DFT results

| formula | space group | case | method | remark | result |
|---|---|---|---|---|---|
| ordered In₀.₅Al₀.₂₅Ga₀.₂₅Se | C2 | - | r²SCAN | without LO-TO splitting | highest zone-center phonon frequency 380 cm⁻¹ |
| V₂TaSn | Cmcm | -1.5% biaxial strain in the (001) plane | BEEF-vdW | - | density of states within about 0.2 eV of the Fermi level 0.932 states/eV per atom; energy relative to the unstrained cell 7.286 meV/atom; mean in-plane stress, positive in tension -4.504 GPa |
| KGaTe₂ | I-42d | - | r²SCAN | - | volume 36.4 Å³ per atom |
| Ba₃GaO | Pm-3m | - | PBEsol | - | Drude plasma energy (mean over directions) 3.433 eV; resistivity times mean free path, ρλ (mean over directions) 15.35 10⁻¹⁶ Ω m²; Poisson's ratio (Hill average) 0.293; longitudinal speed of sound in a polycrystal 3.347 km/s; transverse speed of sound in a polycrystal 1.811 km/s; elastic Debye temperature 192.4 K |
| WAlO₄ | Cmmm | - | PBEsol | - | transverse speed of sound in a polycrystal 4.329 km/s; elastic Debye temperature 666.4 K |
| RePt₃ | I4/mmm | - | HSE06 | - | lowest optical phonon at the zone centre (negative if imaginary) 115.1 cm⁻¹ |
| AgCuCdGeS₄ | I-4 | - | PET-MAD-S 1.6 (machine-learned potential) | - | bulk modulus 64 GPa |
| ordered TiNiGe₀.₅Si₀.₅ | R3m | - | HSE06 | - | lowest optical phonon at the zone centre (negative if imaginary) 96.96 cm⁻¹ |
| Mo₂Ru₃Al | Cmmm | - | PBEsol | - | formation energy -0.14 eV per atom |
| CaIrGaMg | R3m | - | PBEsol | - | formation energy -0.32 eV per atom |
| Cs2PoI6 | I4/m | +3% biaxial strain in the (001) plane | PET-MAD-S 1.6 (machine-learned potential) | - | energy relative to the unstrained cell 4.235 meV/atom; mean in-plane stress, positive in tension 0.398 GPa |
| Fr₃LuF₆ | I4/m | - | PBEsol | doubtful: two programs disagree under PBEsol | hole mass (harmonic mean over directions) 3.171 m_e |